Simulation summary

With DFT-HSE06, we obtain for Ba3Zn5In2O11 in No. 216 an electronic permittivity of 3.87, a refractive index of 1.97, a birefringence of 0.000, a reflectance below the gap of 0.106 and an electronic polarisability of 34.8 Å³ per formula unit.

With DFT-r2SCAN, we obtain for CuGaSeS in No. 24 an electronic permittivity of 8.35, an ionic permittivity of 2.42, a refractive index of 2.89, a birefringence of 0.009, a reflectance below the gap of 0.236 and an electronic polarisability of 13.7 Å³ per formula unit.

With DFT-HSE06, we obtain for ReGaSi in No. 129 an electronic permittivity of 17.8, a refractive index of 4.22, a birefringence of 0.285, a reflectance below the gap of 0.380 and an electronic polarisability of 8.27 Å³ per formula unit.

With DFT-HSE06, we obtain for rubidium tetrabromoaurate in No. 14 an electronic permittivity of 3.93, a refractive index of 1.98, a birefringence of 0.202, a reflectance below the gap of 0.108 and an electronic polarisability of 23.1 Å³ per formula unit. In the lab, RbAuBr4 (phase not stated) shows a refractive index of 1.968 (at 589 nm, least principal value).